Simulation summary

Mo3Al (Pm-3n, No. 223), F in an interstitial position (F_{i}), another low-energy site, F with 1 Al and 3 Mo neighbors, 1.47 Å from the nearest ideal Al lattice position by r2SCAN+rVV10 on rescaled r2SCAN geometries (remark: not checked against measurements) -> energy above the r2SCAN ground-state configuration (F coordinated by 1 Al and 3 Mo, ZPE not included) 0.07 eV
Cu (Fm-3m, No. 225), F in an interstitial position (F_{i}), other low-energy F position, CN = 4 (Cu), 1.55 Å to the nearest regular Cu lattice site by r2SCAN meta-GGA (remark: not checked against measurements) -> ΔE without ZPE vs. the lowest-energy r2SCAN site (F next to 6 Cu) 0.01 eV
TiSi2 (Fddd, No. 70), P in an interstitial position (P_{i}), another low site, P takes a site of Si and pushes that atom out, P next to 5 Si and 5 Ti, host Si displaced off the lattice sites, 0.21 Å from the nearest ideal Si site by PBEsol on rescaled r2SCAN geometries (remark: not checked against measurements; a lower, broken-up form of the interstitial isn't counted) -> relative energy (above r2SCAN's most stable site, which has P next to 4 Si and 4 Ti, host Si displaced off the lattice sites; without zero-point energy) -0.02 eV